Simulation summary

ordered Ta0.5Nb0.5As (#44), -1% isotropic strain within the (001) plane / r2SCAN / strain energy per atom: 3.672 meV per atom / average in-plane normal stress (+ tensile, − compressive): -3.305 GPa
Na2CO3 (C2/m), +2% biaxial strain in the (010) plane / PET-OMAD-S+D3(BJ) (machine-learned potential) / strain energy per atom: 2.596 meV per atom / average in-plane normal stress (+ tensile, − compressive): 1.766 GPa
W4Ag3 (#42), -4.5% uniaxial deformation along [001] / r2SCAN / average DOS within approximately ±0.2 eV of the Fermi level: 0.568 states/eV per atom / strain energy per atom: 24.10 meV per atom / uniaxial stress (tension positive): -10.22 GPa
PbSnP2 (#160), +4.5% isotropic strain within the (0001) plane / PET-MAD-S 1.6+D3(BJ) (machine-learned potential) / min. optical phonon freq. at Γ (imag. as negative): 36.96 cm-1